CsPS3 (space group Immm), neutral S vacancy (4-fold site), 40-atom cell, from the pure elements | DFT-LDA (remark: doubtful: it includes the strain energy of another functional's geometry) | E_form 1.13 eV
In6Al2P5Sb3 (space group Pm), neutral P vacancy (site 4 of 5), 32-atom cell, from the pure elements | AM05 (remark: doubtful: it includes the strain energy of another functional's geometry) | E_form 1.87 eV
Cr₂AgS₄ (chromium silver sulfide) (space group I4₁/amd), neutral Ag self-interstitial (Agᵢ), supercell size: 28 atoms, reference: pure elements | SevenNet-0 (machine-learned potential) | E_form 1.06 eV
Ta-Nb-W compound Ta₂NbW₄ (space group Cm), neutral W-on-Ta antisite (W(Ta)) (14-fold site), supercell size: 28 atoms, reference: pure elements | hybrid DFT (HSE06) (remark: doubtful: it includes the strain energy of another functional's geometry) | E_form -0.15 eV
Rh-Ga compound Rh₂Ga₅ (space group P1̄), neutral vacancy on the Rh sublattice (V(Rh)), in the gallium-rich limit, using a cell of 28 atoms | DFT (PBEsol) | E_form 0.39 eV
YRhPtSi2 (space group I-4m2), neutral Rh-on-Pt antisite, 25-atom cell, from the pure elements | DFT (r2SCAN) | E_form -0.23 eV
Ca-Rh-Pt compound Ca₂RhPt₃ (space group R3̄m), neutral interstitial H atom (Hᵢ), supercell size: 24 atoms, reference: pure elements | DFT (PBEsol) | E_form 0.20 eV
Mn3Co4Ni5 (space group Amm2), neutral Mn vacancy (next to 6 Co and 6 Ni), 24-atom cell, from the pure elements | hybrid DFT (HSE06) (remark: doubtful: it includes the strain energy of another functional's geometry) | E_form 1.26 eV